{"compound": "NaHgF3", "space_group": "Pnma, No. 62", "method": "r2SCAN meta-GGA", "formation energy [eV atom⁻¹]": -2.11}
{"compound": "Ta7Mo2Sn", "space_group": "P4/nmm", "method": "r²SCAN+rVV10", "formation energy [eV atom⁻¹]": -0.04}
{"compound": "Ca11Te9Cl4", "space_group": "R-3m, No. 166", "method": "r²SCAN+rVV10", "formation energy [eV atom⁻¹]": -2.13}
{"compound": "PbTaF7", "space_group": "P21, No. 4", "method": "r2SCAN meta-GGA", "formation energy [eV atom⁻¹]": -3.23}
{"compound": "CsTlF2", "space_group": "P4/nmm", "method": "r²SCAN+rVV10", "formation energy [eV atom⁻¹]": -2.32}
{"compound": "nickel disulfide", "space_group": "Fd-3m, No. 227", "method": "r²SCAN+rVV10", "formation energy [eV atom⁻¹]": -0.34, "measured": "NiS2 (Pa-3): formation enthalpy -131.4 kJ/mol (298 K)"}
{"compound": "Th2Ni", "space_group": "I4/mcm", "method": "DFT (PBE)", "formation energy [eV atom⁻¹]": -0.27}
{"compound": "Ba2NiSi3", "space_group": "P-62m, No. 189", "method": "r2SCAN meta-GGA", "formation energy [eV atom⁻¹]": -0.49}
{"compound": "LiIr", "space_group": "P-6m2, No. 187", "method": "DFT (PBE)", "formation energy [eV atom⁻¹]": -0.24}
{"compound": "AgAuSc2O4", "space_group": "R-3m, No. 166", "method": "HSE06 hybrid DFT", "formation energy [eV atom⁻¹]": -2.35}
{"compound": "LiRu2Al3", "space_group": "Cmmm, No. 65", "method": "r²SCAN+rVV10", "formation energy [eV atom⁻¹]": -0.60}
{"compound": "NpHg2Cd2", "space_group": "C2/m, No. 12", "method": "r2SCAN meta-GGA", "formation energy [eV atom⁻¹]": -0.17}
{"compound": "silver tetrathiophosphate", "space_group": "Pmn21, No. 31", "method": "r²SCAN+rVV10", "formation energy [eV atom⁻¹]": -0.25}
{"compound": "CaAl2O4", "space_group": "P21/m", "method": "r2SCAN meta-GGA", "formation energy [eV atom⁻¹]": -3.31, "measured": "CaAl2O4 (P21/c): formation enthalpy -2327 kJ/mol (298 K)"}
{"compound": "arsenic triselenide", "space_group": "Fd-3m, No. 227", "method": "r²SCAN+rVV10", "formation energy [eV atom⁻¹]": 0.01, "measured": "As2Se3 (phase not stated): formation enthalpy -24.5 kcal/mol (298 K)"}
{"compound": "Sr2TmTaO6", "space_group": "P21/c", "method": "r2SCAN meta-GGA", "formation energy [eV atom⁻¹]": -3.52}
{"compound": "ScGa3O6", "space_group": "R3", "method": "r2SCAN meta-GGA", "formation energy [eV atom⁻¹]": -2.48}
{"compound": "NaSr2GdO4", "space_group": "Cmmm, No. 65", "method": "r2SCAN meta-GGA", "formation energy [eV atom⁻¹]": -2.95}
{"compound": "Rb2LiPS4", "space_group": "P42/nnm", "method": "r²SCAN+rVV10", "formation energy [eV atom⁻¹]": -1.07}
{"compound": "BiICl2", "space_group": "P-1, No. 2", "method": "vdW-DF3-opt2", "formation energy [eV atom⁻¹]": -0.90}
{"compound": "LuAuSi", "space_group": "P-6m2, No. 187", "method": "r²SCAN+rVV10", "formation energy [eV atom⁻¹]": -0.84}
{"compound": "beryl (Be3Al2Si6O18)", "method": "r2SCAN meta-GGA", "formation energy [eV atom⁻¹]": -3.08, "measured": "formation enthalpy -9007 kJ/mol, or -3.2188 eV/atom (beryl, 298 K)"}
{"compound": "Sr3Sb2O3", "space_group": "P63, No. 173", "method": "r2SCAN meta-GGA", "formation energy [eV atom⁻¹]": -2.09}
{"compound": "thorium tungstate", "space_group": "P-3m1, No. 164", "method": "rev-vdW-DF2", "formation energy [eV atom⁻¹]": -2.69, "measured": "ThW2O8 (phase not stated): formation enthalpy -710.8 kcal/mol, or -2.802 eV/atom"}
{"compound": "Ge2SeS", "space_group": "Pmc21, No. 26", "method": "r²SCAN+D4", "formation energy [eV atom⁻¹]": -0.25}
{"compound": "copper thiophosphate", "space_group": "P63mc, No. 186", "method": "r2SCAN meta-GGA", "formation energy [eV atom⁻¹]": -0.35}
{"compound": "MgZr4C3N2", "space_group": "P3m1", "method": "r2SCAN meta-GGA", "formation energy [eV atom⁻¹]": -1.17}
{"compound": "RaSeS", "space_group": "P4/mmm, No. 123", "method": "r²SCAN+rVV10", "formation energy [eV atom⁻¹]": -1.52}
{"compound": "KLiO", "space_group": "Cmce, No. 64", "method": "optB86b-vdW", "formation energy [eV atom⁻¹]": -1.58}
{"compound": "CuFe2S6", "space_group": "P21212", "method": "r²SCAN+rVV10", "formation energy [eV atom⁻¹]": -0.42}
{"compound": "ZrPt", "space_group": "Pmma, No. 51", "method": "r²SCAN+rVV10", "formation energy [eV atom⁻¹]": -1.04, "measured": "ZrPt (Cmcm): formation enthalpy -190 kJ/mol"}
{"compound": "Ca3PbS4", "space_group": "Pmmm", "method": "r2SCAN meta-GGA", "formation energy [eV atom⁻¹]": -2.00}